Simulation summary

CaY2Se2S2 in P2/m by r²SCAN+rVV10 -> V/N 27 Å3/atom
Sc3Au5 in P-62m by r²SCAN -> V/N 19 Å3/atom
Y2MgFeC in P4/mmm by r²SCAN -> V/N 19 Å3/atom
Ca5Pd2 in C2/c by r²SCAN -> V/N 30 Å3/atom